First-principles data

WC run on BiCaO3 in R3, No. 146 (remark: doubtful: it includes the strain energy of another functional's geometry) finished: formation energy = -1.89 eV/atom
PET-OMat-S (machine-learned potential) run on ZnPd2Y3 in P4/mmm, No. 123 finished: elastic stiffness coefficient c44 = 32.16 GPa, isotropic Poisson ratio (VRH) = 0.328, longitudinal wave speed cL in a polycrystal = 4.100 km/s, aggregate shear-wave velocity VS = 2.073 km/s, Debye temperature derived from elastic moduli = 246.5 K
HSE run on RhAsS in Pca2_1, No. 29 finished: calculated energy band gap = 1.86 eV [experimental value: RhAsS (phase not stated): band gap 1.2 eV]
PBEsol+D3(BJ) run on LiSbTe2 in R-3m, No. 166 (remark: doubtful: it includes the strain energy of another functional's geometry) finished: formation energy = -0.41 eV/atom
PET-OMat-S (machine-learned potential) run on Al6WNbHf4 in C2/m, No. 12 (remark: without LO-TO splitting) finished: ω_max(Γ) = 308 cm⁻¹
r²SCAN run on Fr2PIBr4 in I4mm finished: εs = 8.7
PET-OMat-S (machine-learned potential) run on Pd3CoSi8 in Cmmm, No. 65 (remark: without LO-TO splitting) finished: ω_max(Γ) = 342 cm⁻¹
PBEsol+DMFT run on CuSr2O3 in Immm, No. 71, +1% uniaxial deformation along [001] finished: largest unscreened (instantaneous) d-shell local moment = 0.763 μB
LDA run on ZnCd2S2Te in I-4m2, No. 119 finished: calculated energy band gap = 0.35 eV
r²SCAN run on YOs2P2 in I4/mmm finished: cell volume per atom = 15.8 A^3/atom
r²SCAN run on Ruddlesden-Popper TiSr2O4 in I4/mmm, No. 139, biaxial ε∥ = +0.5%, (110) plane finished: unit-cell parameter a = 3.898 Å, cell length c = 12.68 Å, crystal density = 4.951 g cm⁻³, mean nearest-neighbour distance = 2.120 Å, minimum first-shell coordination distance d_min of Ti = 1.949 Å, longest Ti bond length in the first coordination shell = 1.996 Å [experimental value: unstrained TiSr2O4 (I4/mmm): density 4.7 g/cm³; unstrained TiSr2O4 (tetragonal layered perovskite, I4/mmm): a = 3.886, c = 12.592 Å (reference powder diffraction card, X-ray diffraction)]
r²SCAN run on VCs2I3F in Immm, No. 71, +2% uniaxial deformation along [010] finished: cell volume per atom = 37.7 A^3/atom